Simulation summary

formula & symmetry & experiment & theory & energy of formation [eV per atom] \\
\hline
ytterbium dititanate & Fd3̄m & - & r2SCANh & -3.54 \\
delta-tantalum(III) nitride & - & TaN (phase not stated): formation enthalpy -243.3 kJ/mol, or -1.261 eV/atom (298 K) & PBE & -0.83 \\